{"formula": "TlCu₂GaSe₄", "sg": "Pmn2₁", "xc": "r²SCAN", "V/N [A^3/atom]": 23.7}
{"formula": "Mn₃Ni₅As₄", "sg": "Pm", "xc": "r²SCAN", "ρ_calc [g/cm³]": 7.89, "energy relative to the most stable decomposition products [meV per atom]": 31, "E_coh per atom [eV per atom]": 4.04, "density of states at the Fermi level [per eV per atom]": 0.39}
{"formula": "PbS₂O₇", "sg": "P1̄", "xc": "an optimally tuned hybrid with spin-orbit coupling", "calculated bandgap [eV]": 7.41}
{"formula": "Cd₃Se₃I₄", "sg": "Pm", "xc": "HSE06", "calculated E_g (direct) [eV]": 2.17, "ρ_calc [g/cm³]": 3.98, "energy relative to the most stable decomposition products [meV per atom]": 34}
{"formula": "RbSr2Br4Cl", "sg": "I4/mcm", "xc": "HSE06", "calculated E_g (direct) [eV]": 5.86}
{"formula": "KCaN", "sg": "P4/nmm", "xc": "HSE06", "calculated bandgap [eV]": 1.61}
{"formula": "BaPbCo₂O₆", "sg": "P312", "xc": "r²SCAN+U", "V/N [A^3/atom]": 14.8}
{"formula": "Sr₄Ag₂C₆Se₅", "sg": "P1̄", "xc": "r²SCAN+rVV10", "bulk modulus [GPa]": 68}
{"formula": "MnTi₂I₆", "sg": "P3̄m1", "xc": "r²SCAN+U+rVV10", "maximum magnetic moment on an individual atom [Bohr magnetons]": 4.63, "μ_0M_s [T]": 0.00, "min(E_non-FM) − E_FM [meV per magnetic atom]": -6}
{"formula": "MgV₂H₇", "sg": "R3̄m", "xc": "PBE", "ρ_calc [g/cm³]": 3.62, "energy relative to the most stable decomposition products [meV per atom]": 101, "E_coh per atom [eV per atom]": 2.89, "density of states at the Fermi level [per eV per atom]": 0.37}
{"formula": "Mg₅Co₂O₇", "sg": "C2/m", "xc": "r²SCAN+U", "magnetization M [μ_B/atom]": 0.00}
{"formula": "RbMn2I5", "sg": "C2", "xc": "a study of an altermagnet's splitting in HSE06 (with r²SCAN's k-mesh correction)", "HSE06 mean altermagnetic band splitting [eV]": 0.052}
{"formula": "MgNiSb", "sg": "Pnma", "xc": "r²SCAN+rVV10", "magnetization M [μ_B/atom]": 0.00}
{"formula": "UOs₂Be₂", "sg": "I4/mmm", "xc": "r²SCAN", "V/N [A^3/atom]": 15.1}
{"formula": "AlN", "xc": "AFQMC on cohesion (against r²SCAN)", "cohesive energy correction ΔE_coh from AFQMC [eV per atom]": 0.02}
{"formula": "GdBi₂O₄Br", "sg": "P4/mmm", "xc": "HSE06", "formation energy per atom [eV per atom]": -1.98}
{"formula": "cubic perovskite KPaO₃", "xc": "HSE06", "calculated E_g (direct) [eV]": 5.37}
{"formula": "CaCr₂Cl₆", "sg": "P1̄", "xc": "r²SCAN+rVV10", "ρ_calc [g/cm³]": 2.72, "E_coh per atom [eV per atom]": 3.83}
{"formula": "Li₂CuRe₃O₁₂", "sg": "I422", "xc": "r²SCAN", "formation energy per atom [eV per atom]": -1.77}
{"formula": "matlockite-type SrIF", "xc": "an optimally tuned hybrid with spin-orbit coupling", "calculated bandgap [eV]": 6.65}
{"formula": "Sr₃Ni₄O₁₂", "sg": "P6̄m2", "xc": "r²SCAN+U", "remark": "the magnetic order is undecided", "maximum magnetic moment on an individual atom [Bohr magnetons]": 0.47, "μ_0M_s [T]": 0.10, "unsigned degree of spin polarisation at E_F [%]": 95, "min(E_non-FM) − E_FM [meV per magnetic atom]": 2}
{"formula": "AgBiSnSe3", "sg": "P3m1", "case": "start: HSE06", "xc": "GW (G0W0@HSE06)", "calculated bandgap [eV]": 0.50}
{"formula": "SrNi₂AcO₆", "sg": "Fm3̄m", "xc": "r²SCAN", "maximum magnetic moment on an individual atom [Bohr magnetons]": 0.78, "μ_0M_s [T]": 0.11, "unsigned degree of spin polarisation at E_F [%]": 50, "min(E_non-FM) − E_FM [meV per magnetic atom]": 48}
{"formula": "Ba2FeO4", "sg": "C2/m", "xc": "r²SCAN", "V/N [A^3/atom]": 17.2}